First-principles data

heavily doped InGaZnO4 (R3m) in which 3.1×10²¹ thallium atoms per cm³ replace 25% of the gallium atoms, Ga/Zn layer-ordered crystal, periodic neutral dopants, pristine r2SCAN cell, no SOC by LAK on r2SCAN geometries (remark: not checked against measurements) -> v_doped/v_undoped (conduction band velocity, supercell folding corrected, at the filling level for one electron per dopant) 0.88, spectral weight of the unfolded conduction band at the level corresponding to one electron per dopant 69 %, Tl character of the conduction band at the Fermi level corresponding to one electron per dopant 27 %, conduction-band character from the original atom on the dopant site before substitution, at the one-electron-per-dopant Fermi level 4.5 %
Ge (Fd-3m) with Pb on 3.12% of the Ge sites (1.4×10²¹ cm⁻³), periodic array of neutral dopants, at the undoped r2SCAN lattice, no spin-orbit coupling, conduction band edge taken at L by DFT (r2SCAN) (remark: not checked against measurements) -> v_doped/v_undoped (conduction band velocity, supercell folding corrected, at the filling level for one electron per dopant) 1.01, spectral weight of the unfolded conduction band at the level corresponding to one electron per dopant 96 %, Pb character of the conduction band at the Fermi level corresponding to one electron per dopant 3.2 %, conduction-band character from the original atom on the dopant site before substitution, at the one-electron-per-dopant Fermi level 3.1 %